First-principles data

| Formula | Symmetry | Case | Theory | Remark | E_form [eV] |
|---|---|---|---|---|---|
| MgPd4Zn2Ga | P4/mmm, #123 | neutral gallium-site vacancy, relative to the pure elements, supercell of 32 atoms | HSE06 hybrid DFT | doubtful: it includes the strain energy of another functional's geometry | 1.6 |
| ZrSSe | Pmn2_1, #31 | neutral selenium-site vacancy (site 2 of 2), relative to the pure elements, supercell of 24 atoms | HSE06+D3(BJ) | doubtful: it includes the strain energy of another functional's geometry | 4.2 |
| TiSn3NbS10 | P3m1, #156 | neutral sulfur-site vacancy (site 1 of 10), relative to the pure elements, supercell of 45 atoms | r2SCAN meta-GGA | doubtful: it includes the strain energy of another functional's geometry | 1.8 |
| Ru2CuAl3 | P4/mmm, #123 | neutral oxygen in an interstitial position, relative to the pure elements, supercell of 24 atoms | mBEEF | doubtful: it includes the strain energy of another functional's geometry | -2.1 |
| Pd5AuAs | P4/mmm, #123 | neutral gold-site vacancy, relative to the pure elements, supercell of 28 atoms | rMS-RPBEl | doubtful: it includes the strain energy of another functional's geometry | 1.9 |
| gillardite (H6Cu3NiO6Cl2) | - | neutral argon in an interstitial position, relative to the pure elements, supercell of 36 atoms | r2SCAN meta-GGA | doubtful | 3.1 |
| Cd3ZnSeTe3 | Pm | neutral Cd vacancy (next to 1 Se and 3 Te), 32-atom cell, from the pure elements | r2SCAN meta-GGA | doubtful: it includes the strain energy of another functional's geometry | 2.8 |
| TaRu2Fe | Fm-3m, #225 | neutral iron antisite on the tantalum site, relative to the pure elements, supercell of 32 atoms | MACE-MPA-0 (machine-learned potential) | - | 1.7 |
| Pd3Sb2 | Ibam | neutral Pd interstitial, 30-atom cell, Pd-rich | DFT (PBEsol) | - | 0.5 |
| Sn3GeSi8 | P3m1, #156 | neutral tin-site vacancy (next to 3 Ge and 1 Sn), relative to the pure elements, supercell of 48 atoms | DFT (PBEsol) | doubtful | 1.3 |
| MgTi2Sn | P4/mmm, #123 | neutral titanium antisite on the tin site, relative to the pure elements, supercell of 32 atoms | HSE06 hybrid DFT | doubtful: it includes the strain energy of another functional's geometry | 2.0 |
| Sb2SeTe2 | Pnma, #62 | neutral antimony antisite on the selenium site, relative to the pure elements, supercell of 40 atoms | r2SCAN meta-GGA | doubtful: it includes the strain energy of another functional's geometry | 1.6 |
| Pb3Cd5S6Te2 | Cm | neutral Cd vacancy (site 4 of 5), 32-atom cell, from the pure elements | r2SCAN meta-GGA | - | 1.7 |
| Ga2Al2AsSb3 | Cm, #8 | neutral gallium antisite on the antimony site (site 6 of 6), relative to the pure elements, supercell of 48 atoms | HSE06 hybrid DFT | doubtful: it includes the strain energy of another functional's geometry | 2.4 |
| La3SeS2 | P-3m1, #164 | neutral sulfur-site vacancy, relative to the pure elements, supercell of 24 atoms | AM05 | doubtful: it includes the strain energy of another functional's geometry | 5.0 |
| TaNbO5 | P2/m, #10 | neutral tantalum antisite on the niobium site, relative to the pure elements, supercell of 28 atoms | r2SCAN meta-GGA | - | -0.8 |
| Cu7Al | Fm-3m | neutral Al vacancy, 32-atom cell, Al-rich | HSE06 hybrid DFT | doubtful: it includes the strain energy of another functional's geometry | 2.0 |
| Ti3Cu | P4/mmm | neutral Cu-on-Ti antisite (next to 4 Cu and 8 Ti), 32-atom cell, Cu-rich | r2SCAN+rVV10 | - | 0.4 |
| Pd6ZnBi | P4/mmm | neutral Zn vacancy, 32-atom cell, from the pure elements | vdW-DF3-opt2 | doubtful: it includes the strain energy of another functional's geometry | 2.8 |
| PdNiIn4 | Fmmm | neutral In interstitial, 24-atom cell, from the pure elements | DFT (PBEsol) | - | 1.6 |
| Pd6NiCu | C2/m, #12 | neutral palladium antisite on the copper site, relative to the pure elements, supercell of 32 atoms | PET-OMat-S (machine-learned potential) | - | 0.3 |
| Al7P4As3 | Cm, #8 | neutral aluminum-site vacancy (site 4 of 7), relative to the pure elements, supercell of 42 atoms | r2SCAN meta-GGA | - | 5.4 |
| Sr2TiOsO6 | Fm-3m | neutral Os vacancy, 40-atom cell, from the pure elements | rMS-RPBEl | doubtful: it includes the strain energy of another functional's geometry | 2.1 |
| Nb5WC2N4 | Imm2, #44 | neutral nitrogen-site vacancy (next to 6 Nb), relative to the pure elements, supercell of 24 atoms | DFT (PBEsol) | - | 4.2 |
| Zr4FeCo | I422, #97 | neutral zirconium-site vacancy, relative to the pure elements, supercell of 24 atoms | BEEF-vdW | doubtful: it includes the strain energy of another functional's geometry | 2.8 |
| ordered MoS1.5Te0.5 | P2/m, #10 | neutral tellurium interstitial, relative to the pure elements, supercell of 24 atoms | DFT-LDA | doubtful: it includes the strain energy of another functional's geometry | 1.7 |
| filled skutterudite LaPt4Ge12 | - | neutral germanium antisite on the platinum site, relative to the pure elements, supercell of 34 atoms | MACE-MPA-0 (machine-learned potential) | - | 1.9 |
| AuAg14Zn | Amm2 | neutral Zn-on-Ag antisite (site 1 of 7), 32-atom cell, from the pure elements | DFT (PBEsol) | - | -0.2 |
| Pd4Au2Ag | P1 | neutral Au vacancy (next to 2 Ag, 2 Au and 8 Pd), 28-atom cell, from the pure elements | MACE-MPA-0 (machine-learned potential) | - | 1.4 |
| Ca3Sb2S4Te2 | C2/m | neutral Ca vacancy (site 1 of 2), 33-atom cell, from the pure elements | PET-OMAD-S+D3(BJ) (machine-learned potential) | - | 5.9 |
| In2BPAs2 | Imm2, #44 | neutral arsenic antisite on the phosphorus site, relative to the pure elements, supercell of 30 atoms | PET-MAD-S 1.6 (machine-learned potential) | - | 0.0 |
| Be2Zn4SSe5 | P3m1 | neutral Se-on-S antisite, 48-atom cell, from the pure elements | TM | doubtful: it includes the strain energy of another functional's geometry | 0.4 |